Simulation summary

With r2SCAN+D3(BJ), we obtain for C5H4N2O3Te2 [P-1] (remark: doubtful) a mean electron mass of 2.20 m_e.